DFT results

## orthorhombic Be7SiN6 (Pmm2), temperature: 300
Boltzmann equation in PET-MAD, on a structure that the potential relaxed and DFT didn't results
coherence fraction κC/κL at 300 K (MLIP, BTE): 1.38 %
MLIP-BTE ratio of four-phonon to total scattering for heat-conducting modes at T = 300 K: 4.4 %
phonon mean free path at 50% cumulative lattice thermal conductivity at 300 K (BTE, machine-learning potential): 47.1 nm
κL along a at 300 K (MLIP, BTE): 61.76 W/m·K
κL along b at 300 K (BTE, MLIP): 33.87 W/m·K
c-axis κ_lat at 300 K from Boltzmann transport with a machine-learned force field: 28.57 W/m·K

## rhombohedral La2MgO2S2 (R-3m), temperature: 300
Boltzmann equation in PET-MAD, on a structure that the potential relaxed and DFT didn't results
coherence fraction κC/κL at 300 K (MLIP, BTE): 3.69 %
MLIP-BTE ratio of four-phonon to total scattering for heat-conducting modes at T = 300 K: 8.0 %
phonon mean free path at 50% cumulative lattice thermal conductivity at 300 K (BTE, machine-learning potential): 14.0 nm
κL along a at 300 K (MLIP, BTE): 5.70 W/m·K
κL along b at 300 K (BTE, MLIP): 5.70 W/m·K
c-axis κ_lat at 300 K from Boltzmann transport with a machine-learned force field: 2.37 W/m·K

## tetragonal Li2CuTaSe4 (P-42m), temperature: 300
Boltzmann equation in PET-MAD, on a structure that the potential relaxed and DFT didn't results
coherence fraction κC/κL at 300 K (MLIP, BTE): 1.52 %
MLIP-BTE ratio of four-phonon to total scattering for heat-conducting modes at T = 300 K: 27.7 %
phonon mean free path at 50% cumulative lattice thermal conductivity at 300 K (BTE, machine-learning potential): 53.7 nm
κL along a at 300 K (MLIP, BTE): 2.01 W/m·K
κL along b at 300 K (BTE, MLIP): 2.01 W/m·K
c-axis κ_lat at 300 K from Boltzmann transport with a machine-learned force field: 6.97 W/m·K

## tetragonal Li2ZnTiO4 (I-4), temperature: 300
Boltzmann equation in PET-MAD, on a structure that the potential relaxed and DFT didn't results
coherence fraction κC/κL at 300 K (MLIP, BTE): 1.46 %
MLIP-BTE ratio of four-phonon to total scattering for heat-conducting modes at T = 300 K: 5.8 %
phonon mean free path at 50% cumulative lattice thermal conductivity at 300 K (BTE, machine-learning potential): 44.8 nm
κL along a at 300 K (MLIP, BTE): 11.33 W/m·K
κL along b at 300 K (BTE, MLIP): 11.33 W/m·K
c-axis κ_lat at 300 K from Boltzmann transport with a machine-learned force field: 12.92 W/m·K

## hexagonal BaLaY3Ge3O13 (P6_3), temperature: 300
Boltzmann equation in PET-MAD, on a structure that the potential relaxed and DFT didn't results
coherence fraction κC/κL at 300 K (MLIP, BTE): 50.27 %
MLIP-BTE ratio of four-phonon to total scattering for heat-conducting modes at T = 300 K: 6.6 %
phonon mean free path at 50% cumulative lattice thermal conductivity at 300 K (BTE, machine-learning potential): 3.6 nm
κL along a at 300 K (MLIP, BTE): 0.93 W/m·K
κL along b at 300 K (BTE, MLIP): 0.93 W/m·K
c-axis κ_lat at 300 K from Boltzmann transport with a machine-learned force field: 1.23 W/m·K

## rhombohedral Ba3Lu4O9 (R3), temperature: 300
Boltzmann equation in PET-MAD, on a structure that the potential relaxed and DFT didn't results
coherence fraction κC/κL at 300 K (MLIP, BTE): 33.17 %
MLIP-BTE ratio of four-phonon to total scattering for heat-conducting modes at T = 300 K: 9.0 %
phonon mean free path at 50% cumulative lattice thermal conductivity at 300 K (BTE, machine-learning potential): 5.2 nm
κL along a at 300 K (MLIP, BTE): 1.41 W/m·K
κL along b at 300 K (BTE, MLIP): 1.41 W/m·K
c-axis κ_lat at 300 K from Boltzmann transport with a machine-learned force field: 1.64 W/m·K

## orthorhombic Ba3GaN3 (Pnma), temperature: 300
Boltzmann equation in PET-MAD, on a structure that the potential relaxed and DFT didn't results
coherence fraction κC/κL at 300 K (MLIP, BTE): 20.11 %
MLIP-BTE ratio of four-phonon to total scattering for heat-conducting modes at T = 300 K: 7.9 %
phonon mean free path at 50% cumulative lattice thermal conductivity at 300 K (BTE, machine-learning potential): 17.3 nm
κL along a at 300 K (MLIP, BTE): 1.22 W/m·K
κL along b at 300 K (BTE, MLIP): 1.83 W/m·K
c-axis κ_lat at 300 K from Boltzmann transport with a machine-learned force field: 1.14 W/m·K

## triclinic SrLa2ThB4O12 (P-1), temperature: 300
Boltzmann equation in PET-MAD, on a structure that the potential relaxed and DFT didn't results
coherence fraction κC/κL at 300 K (MLIP, BTE): 57.45 %
MLIP-BTE ratio of four-phonon to total scattering for heat-conducting modes at T = 300 K: 18.1 %
phonon mean free path at 50% cumulative lattice thermal conductivity at 300 K (BTE, machine-learning potential): 2.0 nm
κL along a at 300 K (MLIP, BTE): 1.02 W/m·K
κL along b at 300 K (BTE, MLIP): 0.82 W/m·K
c-axis κ_lat at 300 K from Boltzmann transport with a machine-learned force field: 0.99 W/m·K

## CaZnNI (Pbca), temperature: 300
Boltzmann equation in PET-MAD, on a structure that the potential relaxed and DFT didn't results
coherence fraction κC/κL at 300 K (MLIP, BTE): 41.57 %
MLIP-BTE ratio of four-phonon to total scattering for heat-conducting modes at T = 300 K: 15.0 %
phonon mean free path at 50% cumulative lattice thermal conductivity at 300 K (BTE, machine-learning potential): 2.1 nm
κL along a at 300 K (MLIP, BTE): 0.75 W/m·K
κL along b at 300 K (BTE, MLIP): 1.31 W/m·K
c-axis κ_lat at 300 K from Boltzmann transport with a machine-learned force field: 0.56 W/m·K

## hexagonal Cs2LiBi (P6_3/mmc), temperature: 300
Boltzmann equation in PET-MAD, on a structure that the potential relaxed and DFT didn't results
coherence fraction κC/κL at 300 K (MLIP, BTE): 9.99 %
MLIP-BTE ratio of four-phonon to total scattering for heat-conducting modes at T = 300 K: 17.1 %
phonon mean free path at 50% cumulative lattice thermal conductivity at 300 K (BTE, machine-learning potential): 6.0 nm
κL along a at 300 K (MLIP, BTE): 0.57 W/m·K
κL along b at 300 K (BTE, MLIP): 0.57 W/m·K
c-axis κ_lat at 300 K from Boltzmann transport with a machine-learned force field: 0.66 W/m·K

## Cs3AsTe3 (C2/c), temperature: 300
Boltzmann equation in PET-MAD, on a structure that the potential relaxed and DFT didn't results
coherence fraction κC/κL at 300 K (MLIP, BTE): 55.06 %
MLIP-BTE ratio of four-phonon to total scattering for heat-conducting modes at T = 300 K: 16.4 %
phonon mean free path at 50% cumulative lattice thermal conductivity at 300 K (BTE, machine-learning potential): 4.0 nm
κL along a at 300 K (MLIP, BTE): 0.20 W/m·K
κL along b at 300 K (BTE, MLIP): 0.16 W/m·K
c-axis κ_lat at 300 K from Boltzmann transport with a machine-learned force field: 0.21 W/m·K

## BaLa2Ga4Ge4As4O2 (R-3m), temperature: 300
Boltzmann equation in PET-MAD, on a structure that the potential relaxed and DFT didn't results
coherence fraction κC/κL at 300 K (MLIP, BTE): 2.40 %
MLIP-BTE ratio of four-phonon to total scattering for heat-conducting modes at T = 300 K: 5.3 %
phonon mean free path at 50% cumulative lattice thermal conductivity at 300 K (BTE, machine-learning potential): 34.7 nm
κL along a at 300 K (MLIP, BTE): 8.84 W/m·K
κL along b at 300 K (BTE, MLIP): 8.84 W/m·K
c-axis κ_lat at 300 K from Boltzmann transport with a machine-learned force field: 4.59 W/m·K